First-principles data

compound & case & theory & remark & mean Bader charge before the modification, lifted surface Si bonded to 3 H of the added atoms [e] & Bader charge after modification (mean), lifted surface Si bonded to 3 added H [e] & mean d(Si–Ge) of intact back bonds before modification (lifted surface Si bearing 3 added H) [angstrom] & ⟨d(Si–Ge)⟩ after modification (unbroken back bonds, lifted surface Si bound to 3 added H) [angstrom] \\
\hline
initially bare Si$_{0.5}$Ge$_{0.5}$(100)-p(2×2) with buckled dimers after adsorption of 13.1 H per nm² & A = 1.23 nm² per surface cell & r²SCAN+rVV10 & a rebuilt layer, which a real surface needn't reach; one random arrangement of the alloy & -0.15 & 2.22 & 2.455 & 2.384 \\